Simulation summary

At the HSE level, calcium-doped Hf<sub>0.5</sub>Zr<sub>0.5</sub>O<sub>2</sub> in the polar Pca2_1 phase, Ca on 3.12% of cation sites with compensating V_O on 1.56% of O sites (fully relaxed Zr<sub>16</sub>Hf<sub>15</sub>CaO<sub>63</sub> supercell, one special quasi-random structure) shows a mean static permittivity (at fixed strain) of 22.8, a static permittivity along the long axis a (at fixed strain) of 19.8, a static permittivity along b (at fixed strain) of 24.1 and a static permittivity along the polar axis c (at fixed strain) of 24.6.
According to LDA, Ti-doped monoclinic Hf<sub>0.5</sub>Zr<sub>0.5</sub>O<sub>2</sub> (P21/c) with 9.38% of cation sites substituted (fully relaxed Zr<sub>15</sub>Hf<sub>14</sub>Ti<sub>3</sub>O<sub>64</sub> supercell, one special quasi-random structure) has a mean static permittivity (at fixed strain) of 20.0, a lowest principal static permittivity (at fixed strain) of 15.9, a middle principal static permittivity (at fixed strain) of 20.9 and a highest principal static permittivity (at fixed strain) of 23.1.
At the r²SCAN level, Sn-doped m-HfO<sub>2</sub> (space group P21/c), 3.12 cat.% Sn, with uncompensated O vacancies at 3.12% of O sites (fully relaxed Hf<sub>31</sub>SnO<sub>62</sub> supercell, one special quasi-random structure) (remark: not checked against measurements) shows a mean static permittivity (at fixed strain) of 18.0, a mean optical permittivity of 4.76, a lowest principal static permittivity (at fixed strain) of 15.1, a middle principal static permittivity (at fixed strain) of 18.8 and a highest principal static permittivity (at fixed strain) of 20.1.
According to r²SCAN, Sr-doped, O-deficient tetragonal ZrO<sub>2</sub> (P42/nmc) with Sr on 3.12% of cation sites and compensating vacancies on 1.56% of O sites (coherent with the (111) plane of the polar phase at +1% biaxial strain, in its own most stable orientation, one SQS supercell (Zr<sub>31</sub>SrO<sub>63</sub>)) (remark: the same calculation in r2SCAN+rVV10 missed its lab check; the tetragonal cell is distorted, and is tetragonal only on average) has a mean static permittivity (at fixed strain) of 38.9, a static permittivity normal to the film (at fixed strain, with its fourfold axis at about 55° to the film's normal) of 35.0, a lowest principal static permittivity (at fixed strain) of 21.4, a middle principal static permittivity (at fixed strain) of 44.7 and a highest principal static permittivity (at fixed strain) of 50.6.
According to r2SCAN+rVV10, the P21/c monoclinic phase of HfO<sub>2</sub> with Y dopants on 6.25% of cation sites and Nb co-dopants on 6.25% (coherent with the (001) plane of the polar phase at -2% biaxial strain, in its own most stable orientation, one SQS supercell (Hf<sub>28</sub>Y<sub>2</sub>Nb<sub>2</sub>O<sub>64</sub>)) (remark: not checked against measurements) has a mean static permittivity (at fixed strain) of 17.3, a static permittivity normal to the film (at fixed strain, with its long axis along the film's normal and its twofold axis in the film's plane) of 14.8, a mean optical permittivity of 4.70, a lowest principal static permittivity (at fixed strain) of 14.4, a middle principal static permittivity (at fixed strain) of 18.4 and a highest principal static permittivity (at fixed strain) of 19.2.
At the r2SCAN+rVV10 level, tetragonal (P42/nmc) ZrO2 with Ag on 6.25% of the cation sites and compensating vacancies on 4.69% of the O sites (stress-free, one quasi-random Zr30Ag2O61 cell) (remark: this method missed its lab check; functionals disagree widely) shows a mean static permittivity (at fixed strain) of 54.4, a lowest principal static permittivity (at fixed strain) of 21.6, a middle principal static permittivity (at fixed strain) of 49.1 and a highest principal static permittivity (at fixed strain) of 92.5.
At the LDA level, the perovskite compound SrSnO<sub>3</sub> (single-domain P-1 film, (110) orientation, biaxial strain of 0%, a ≤ b in pseudocubic notation, fixed cell at 0 K) (remark: not checked against measurements; functionals give different space groups) shows a mean static permittivity of 16.1, a static permittivity normal to the film of 16.3, a static permittivity along a of 17.0, a static permittivity along b of 15.7 and a static permittivity along c of 15.6.
At the r2SCAN+rVV10 with PBEsol's Born charges and ε∞ level, Ruddlesden-Popper-type Sr<sub>2</sub>TiO<sub>4</sub> ((001) film clamped to the lattice of SrMoO3, space group Fmm2, the ideal Ruddlesden-Popper cell's axes a ≤ b, single domain at 0 K and fixed strain) (remark: this method missed its lab check; functionals disagree on how polar it is; the cell is polar, so this may be a frozen ferroelectric's response) shows a mean static permittivity of 427, a static permittivity normal to the film of 17.0, a static permittivity along a of 630, a static permittivity along b of 630 and a static permittivity along c of 17.0.
At the HSE level, tetragonal (P42/nmc) Hf0.25Zr0.75O2 with uncompensated vacancies on 3.12% of the O sites (stress-free, one quasi-random Zr24Hf8O62 cell) (remark: the same calculation in r2SCAN+rVV10 missed its lab check) shows a mean static permittivity (at fixed strain) of 54.6, a lowest principal static permittivity (at fixed strain) of 18.4, a middle principal static permittivity (at fixed strain) of 72.1 and a highest principal static permittivity (at fixed strain) of 73.3.
According to r2SCAN+rVV10, polar orthorhombic (Pca21) HfO<sub>2</sub> with Sc on 3.12% of the cation sites and H on 1.56% of the anion sites (fully relaxed Hf<sub>31</sub>ScO<sub>63</sub>H supercell, one special quasi-random structure) has a mean static permittivity (at fixed strain) of 20.8, a static permittivity along the long axis a (at fixed strain) of 18.5, a static permittivity along b (at fixed strain) of 22.3 and a static permittivity along the polar axis c (at fixed strain) of 21.4.
According to LDA, a (001) superlattice of rock-salt MgO and CaO (2 and 2 cation planes in turn, stress-free, space group P4/nmm, pseudocubic axes a ≤ b, single domain at 0 K and fixed strain) (remark: not checked against measurements; r2SCAN+rVV10 misses the rise in permittivity seen in real (Be,Mg)O films) has a mean static permittivity of 25.2, a static permittivity normal to the layers of 11.0, a static permittivity along a of 32.3, a static permittivity along b of 32.3 and a static permittivity along c of 11.0.
At the LDA level, the P21/c monoclinic phase of ZrO<sub>2</sub> with In dopants on 6.25% of cation sites and Nb co-dopants on 6.25% (fully relaxed Zr<sub>28</sub>In<sub>2</sub>Nb<sub>2</sub>O<sub>64</sub> supercell, one special quasi-random structure) shows a mean static permittivity (at fixed strain) of 20.2, a lowest principal static permittivity (at fixed strain) of 16.3, a middle principal static permittivity (at fixed strain) of 21.3 and a highest principal static permittivity (at fixed strain) of 23.1.
According to r²SCAN, polar orthorhombic (Pca21) HfO<sub>2</sub> with Ti on 9.38% of the cation sites (fully relaxed Hf<sub>29</sub>Ti<sub>3</sub>O<sub>64</sub> supercell, one special quasi-random structure) has a mean static permittivity (at fixed strain) of 25.6, a static permittivity along the long axis a (at fixed strain) of 21.2, a static permittivity along b (at fixed strain) of 27.8 and a static permittivity along the polar axis c (at fixed strain) of 27.7.
At the LDA level, a superlattice built from repeated rutile TiO<sub>2</sub>/SiO<sub>2</sub> (100) bilayers (stress-free stack of alternating 1- and 3-cation-plane slabs, P2/m, ideal rutile coordinate system, evaluated for one domain at 0 K and constant strain) (remark: the same calculation in r2SCAN+rVV10 missed its lab check; undoped rutile TiO2 comes out much too soft) shows a mean static permittivity of 42.4, a static permittivity normal to the layers of 15.4, a static permittivity along a of 15.4, a static permittivity along b of 16.7 and a static permittivity along c of 95.1.
According to r2SCAN+rVV10, monoclinic (P21/c) Hf0.5Zr0.5O2 with Sr on 3.12% of the cation sites and compensating vacancies on 1.56% of the O sites (clamped to the polar phase's (111) plane at +1% biaxial strain, in its own lowest orientation, one quasi-random Zr16Hf15SrO63 cell) (remark: not checked against measurements) has a mean static permittivity (at fixed strain) of 19.9, a static permittivity normal to the film (at fixed strain, with its long axis at about 55° to the film's normal, its twofold axis at about 55° to the film's normal and the normal within its obtuse angle) of 21.5, a mean optical permittivity of 4.85, a lowest principal static permittivity (at fixed strain) of 17.6, a middle principal static permittivity (at fixed strain) of 20.3 and a highest principal static permittivity (at fixed strain) of 21.8.
According to r²SCAN, monoclinic (P21/c) Hf0.5Zr0.5O2 (clamped to the polar phase's (011) plane at 0% biaxial strain, in its own lowest orientation, one quasi-random Hf16Zr16O64 cell) (remark: not checked against measurements) has a mean static permittivity (at fixed strain) of 25.1, a static permittivity normal to the film (at fixed strain, with its long axis at about 45° to the film's normal, its twofold axis in the film's plane and the normal within its acute angle) of 20.5, a mean optical permittivity of 4.71, a lowest principal static permittivity (at fixed strain) of 17.1, a middle principal static permittivity (at fixed strain) of 26.9 and a highest principal static permittivity (at fixed strain) of 31.3.
According to LDA, tetragonal (P42/nmc) ZrO2 with Er on 12.5% of the cation sites and compensating vacancies on 3.12% of the O sites (stress-free, one quasi-random Zr28Er4O62 cell) (remark: the same calculation in r2SCAN+rVV10 missed its lab check) has a mean static permittivity (at fixed strain) of 32.1, a lowest principal static permittivity (at fixed strain) of 26.7, a middle principal static permittivity (at fixed strain) of 34.1 and a highest principal static permittivity (at fixed strain) of 35.5.
At the HSE level, tetragonal (P42/nmc) ZrO2 with La on 12.5% of the cation sites, Ti on 6.25% of the cation sites and compensating vacancies on 3.12% of the O sites (stress-free, one quasi-random Zr26La4Ti2O62 cell) (remark: the same calculation in r2SCAN+rVV10 missed its lab check; the tetragonal cell is distorted, and is tetragonal only on average) shows a mean static permittivity (at fixed strain) of 35.4, a lowest principal static permittivity (at fixed strain) of 28.9, a middle principal static permittivity (at fixed strain) of 36.8 and a highest principal static permittivity (at fixed strain) of 40.3.
According to r²SCAN, the P21/c monoclinic phase of ZrO<sub>2</sub> with Al dopants at 18.8% of cation sites and charge-neutralizing O vacancies at 4.69% of sites (fully relaxed Zr<sub>26</sub>Al<sub>6</sub>O<sub>61</sub> supercell, one special quasi-random structure) has a mean static permittivity (at fixed strain) of 19.9, a lowest principal static permittivity (at fixed strain) of 17.8, a middle principal static permittivity (at fixed strain) of 20.2 and a highest principal static permittivity (at fixed strain) of 21.7.
According to r²SCAN, chromium-doped HfO<sub>2</sub> in the polar Pca2_1 phase, Cr on 12.5% of cation sites with compensating V_O on 3.12% of O sites (fully relaxed Hf<sub>28</sub>Cr<sub>4</sub>O<sub>62</sub> supercell, one special quasi-random structure) has a mean static permittivity (at fixed strain) of 21.4, a static permittivity along the long axis a (at fixed strain) of 19.7, a static permittivity along b (at fixed strain) of 21.7 and a static permittivity along the polar axis c (at fixed strain) of 22.7.
According to LDA, P42/nmc ZrO<sub>2</sub> containing 3.12% uncompensated V_O per O site (lattice-matched to the (111) plane of the polar phase at +2% biaxial strain, in its own lowest-energy orientation, Zr<sub>32</sub>O<sub>62</sub> supercell) (remark: the same calculation in r2SCAN+rVV10 missed its lab check; functionals disagree widely) has a mean static permittivity (at fixed strain) of 48.5, a static permittivity normal to the film (at fixed strain, with its fourfold axis at about 55° to the film's normal) of 31.0, a lowest principal static permittivity (at fixed strain) of 19.6, a middle principal static permittivity (at fixed strain) of 41.2 and a highest principal static permittivity (at fixed strain) of 84.9.
According to LDA, anatase (TiO<sub>2</sub>)_8 containing 1 substitutional Zr at Ti positions ((101) film at -2% biaxial strain, space group Cm, the ideal anatase cell's axes, single domain at 0 K and fixed strain) (remark: the same calculation in r2SCAN+rVV10 missed its lab check) has a mean static permittivity of 41.5, a static permittivity normal to the film of 62.3, a static permittivity along a of 60.7, a static permittivity along b of 39.6 and a static permittivity along c of 24.3.
According to LDA, Co-doped, O-deficient tetragonal HfO<sub>2</sub> (P42/nmc) with Co on 3.12% of cation sites and compensating vacancies on 1.56% of O sites (fully relaxed Hf<sub>31</sub>CoO<sub>63</sub> supercell, one special quasi-random structure) (remark: the same calculation in r2SCAN+rVV10 missed its lab check; the cell is held, and may deform if free; linear only in small fields; functionals disagree widely) has a mean static permittivity (at fixed strain) of 57.2, a lowest principal static permittivity (at fixed strain) of 19.1, a middle principal static permittivity (at fixed strain) of 75.8 and a highest principal static permittivity (at fixed strain) of 76.5.
At the GGA-PBEsol level, monoclinic (P21/c) ZrO2 with Al on 6.25% of the cation sites and compensating vacancies on 1.56% of the O sites (clamped to the polar phase's (111) plane at +3% biaxial strain, in its own lowest orientation, one quasi-random Zr30Al2O63 cell) (remark: not checked against measurements) shows a mean static permittivity (at fixed strain) of 31.8, a static permittivity normal to the film (at fixed strain, with its long axis at about 55° to the film's normal, its twofold axis at about 55° to the film's normal and the normal within its obtuse angle) of 21.1, a mean optical permittivity of 5.32, a lowest principal static permittivity (at fixed strain) of 19.3, a middle principal static permittivity (at fixed strain) of 23.3 and a highest principal static permittivity (at fixed strain) of 52.7.
At the LDA level, monoclinic (P21/c) HfO2 with Al on 6.25% of the cation sites and compensating vacancies on 1.56% of the O sites (clamped to the polar phase's (001) plane at -3% biaxial strain, in its own lowest orientation, one quasi-random Hf30Al2O63 cell) (remark: not checked against measurements) shows a mean static permittivity (at fixed strain) of 16.7, a static permittivity normal to the film (at fixed strain, with its long axis along the film's normal and its twofold axis in the film's plane) of 14.5, a mean optical permittivity of 4.94, a lowest principal static permittivity (at fixed strain) of 14.0, a middle principal static permittivity (at fixed strain) of 17.3 and a highest principal static permittivity (at fixed strain) of 18.9.
According to GGA-PBEsol, rutile TiO<sub>2</sub> codoped with 2 In_Ti and 1 W_Ti per 8 f.u. (minimum-energy arrangement among those tried, cell and ions relaxed to zero stress, Imm2, a ≤ b along the undistorted rutile axes, single-domain state, fixed cell, 0 K) (remark: the same calculation in r2SCAN+rVV10 missed its lab check; a very soft mode makes the permittivity uncertain along one axis; the cell is polar, so this may be a frozen ferroelectric's response; undoped rutile TiO2 comes out much too soft) has a mean static permittivity of 166, a static permittivity along a of 214, a static permittivity along b of 214 and a static permittivity along c of 69.9.
At the LDA level, monoclinic (P21/c) HfO2 with La on 6.25% of the cation sites and Nb on 6.25% of the cation sites (clamped to the polar phase's (001) plane at -2% biaxial strain, in its own lowest orientation, one quasi-random Hf28La2Nb2O64 cell) (remark: not checked against measurements) shows a mean static permittivity (at fixed strain) of 18.4, a static permittivity normal to the film (at fixed strain, with its long axis along the film's normal and its twofold axis in the film's plane) of 15.4, a mean optical permittivity of 5.16, a lowest principal static permittivity (at fixed strain) of 15.2, a middle principal static permittivity (at fixed strain) of 19.2 and a highest principal static permittivity (at fixed strain) of 20.7.
According to GGA-PBEsol, TiO<sub>2</sub> (rutile) (single-domain Cm film, coherent (111) epitaxy on IrO<sub>2</sub>, ideal rutile axes chosen so that a ≤ b, fixed-strain response at 0 K) (remark: the same calculation in r2SCAN+rVV10 missed its lab check; a very soft mode makes the permittivity uncertain normal to the film; functionals disagree on whether it's polar; the cell is polar, so this may be a frozen ferroelectric's response; its symmetry isn't settled; undoped rutile TiO2 comes out much too soft) has a mean static permittivity of 560, a static permittivity normal to the film of 540, a static permittivity along a of 161, a static permittivity along b of 161 and a static permittivity along c of 1350.
At the r²SCAN level, Lu- and Nb-codoped o-ZrO<sub>2</sub> (Pca2₁), Lu at 3.12% and Nb at 3.12% of the cation sublattice (fully relaxed Zr<sub>30</sub>LuNbO<sub>64</sub> supercell, one special quasi-random structure) shows a mean static permittivity (at fixed strain) of 26.2, a static permittivity along the long axis a (at fixed strain) of 22.2, a static permittivity along b (at fixed strain) of 28.5 and a static permittivity along the polar axis c (at fixed strain) of 28.0.
According to LDA, Al-doped, O-deficient tetragonal Hf<sub>0.5</sub>Zr<sub>0.5</sub>O<sub>2</sub> (P42/nmc) with Al on 6.25% of cation sites and compensating vacancies on 1.56% of O sites (coherent with the (111) plane of the polar phase at +2% biaxial strain, in its own most stable orientation, one SQS supercell (Hf<sub>15</sub>Zr<sub>15</sub>Al<sub>2</sub>O<sub>63</sub>)) (remark: the same calculation in r2SCAN+rVV10 missed its lab check; the tetragonal cell is distorted, and is tetragonal only on average) has a mean static permittivity (at fixed strain) of 38.4, a static permittivity normal to the film (at fixed strain, with its fourfold axis at about 55° to the film's normal) of 34.0, a lowest principal static permittivity (at fixed strain) of 19.2, a middle principal static permittivity (at fixed strain) of 44.8 and a highest principal static permittivity (at fixed strain) of 51.2.
At the LDA level, Ruddlesden-Popper Ba2TiO4 ((001) film at +2% biaxial strain, space group Cmcm, the ideal Ruddlesden-Popper cell's axes a ≤ b, single domain at 0 K and fixed strain) (remark: the same calculation in r2SCAN+rVV10 missed its lab check) shows a mean static permittivity of 41.8, a static permittivity normal to the film of 18.3, a static permittivity along a of 53.5, a static permittivity along b of 53.5 and a static permittivity along c of 18.3.
According to GGA-PBEsol, thulium-doped ZrO<sub>2</sub> in the polar Pca2_1 phase, Tm on 18.8% of cation sites with compensating V_O on 4.69% of O sites (fully relaxed Zr<sub>26</sub>Tm<sub>6</sub>O<sub>61</sub> supercell, one special quasi-random structure) (remark: the polar phase is strongly distorted) has a mean static permittivity (at fixed strain) of 30.0, a static permittivity along the long axis a (at fixed strain) of 25.1, a static permittivity along b (at fixed strain) of 27.5 and a static permittivity along the polar axis c (at fixed strain) of 37.4.